Calculated properties

We ran r²SCAN on monoclinic GeO8Pb2Si (C2/m) and found that its lowest ω_opt(Γ) (< 0 if imaginary) is 70.31 cm^-1. When HfZrS2Se2 (Cm) is calculated with r²SCAN+D3(BJ), the lowest ω_opt(Γ) (< 0 if imaginary) is 62.45 cm^-1. We ran MACE-MPA-0 (machine-learned potential) on tetragonal AuGaTe2 (I-42d) (+1.2% uniaxial strain along [110]) and found that its lowest ω_opt(Γ) (< 0 if imaginary) is 25.00 cm^-1. When tetragonal BCaCu3 (P4mm) (on the lattice of CaPd3B) is calculated with HSE06, the lowest ω_opt(Γ) (< 0 if imaginary) is 98.13 cm^-1. When tetragonal AgCuGeTe4Zn (I-4) is calculated with PBEsol, the lowest ω_opt(Γ) (< 0 if imaginary) is 40.37 cm^-1, the Tr(κL)/3 at 300 K is 3.844 W m⁻¹ K⁻¹, the lattice thermal conductivity perpendicular to the c axis at 300 K is 4.032 W m⁻¹ K⁻¹, the lattice thermal conductivity κL along c at 300 K is 3.467 W m⁻¹ K⁻¹ and the average κL at 300 K (isotopically pure) is 3.894 W m⁻¹ K⁻¹. When InGa2Ge (R-3m) is calculated with PBEsol, the lowest ω_opt(Γ) (< 0 if imaginary) is 11.14 cm^-1. When tetragonal AuCuGe2Sr (I-4m2) is calculated with PBEsol, the lowest ω_opt(Γ) (< 0 if imaginary) is 23.63 cm^-1, the ρab (phonon-limited, 300 K) is 23.30 uOhm cm, the phonon-limited electrical resistivity ρc at 300 K is 11.33 uOhm cm, the electron-phonon mass enhancement parameter λ is 0.491 and the electronic mean free path ℓ at 300 K is 8.129 nm. We ran rVV10 on monoclinic CaO4 (P2/m) and found that its lowest ω_opt(Γ) (< 0 if imaginary) is 74.28 cm^-1. We ran PBEsol on trigonal Al3NP2 (P3m1) (-2% biaxial strain in the (0001) plane) and found that its lowest ω_opt(Γ) (< 0 if imaginary) is 82.54 cm^-1. We ran PET-MAD-S 1.6 (machine-learned potential) on tetragonal Nb7V (I4/mmm) and found that its lowest ω_opt(Γ) (< 0 if imaginary) is 96.13 cm^-1. We ran r²SCAN on monoclinic Pd3Pt6ScY2 (C2/m) (+1.5% biaxial strain in the (010) plane, other dimensions held) and found that its lowest ω_opt(Γ) (< 0 if imaginary) is 62.91 cm^-1. When orthorhombic ordered Cs0.25K0.75Cl (Cmmm) (+4.5% biaxial strain in the (010) plane) is calculated with PET-OMAD-S (machine-learned potential), the lowest ω_opt(Γ) (< 0 if imaginary) is 41.79 cm^-1. When tetragonal In2OY4 (I4/mmm) is calculated with HSE06, the lowest ω_opt(Γ) (< 0 if imaginary) is 31.44 cm^-1. When hexagonal AlRuTa (P-62m) is calculated with SevenNet-0 (machine-learned potential), the lowest ω_opt(Γ) (< 0 if imaginary) is 48.69 cm^-1. When tetragonal Br3K2Na (I4/mmm) (on the lattice of NaK2Cl3) is calculated with r²SCAN, the lowest ω_opt(Γ) (< 0 if imaginary) is 31.28 cm^-1, the mean electronic dielectric constant ε∞ is 2.707, the direction-averaged n(0) is 1.645 and the linear birefringence (e-ray index minus o-ray index) is -0.003. When trigonal ordered Ba0.25Sr0.75Al2 (P3m1) is calculated with PBEsol, the lowest ω_opt(Γ) (< 0 if imaginary) is 86.02 cm^-1, the ρab (phonon-limited, 300 K) is 29.04 uOhm cm, the phonon-limited electrical resistivity ρc at 300 K is 43.28 uOhm cm, the electron-phonon mass enhancement parameter λ is 0.466 and the electronic mean free path ℓ at 300 K is 5.841 nm.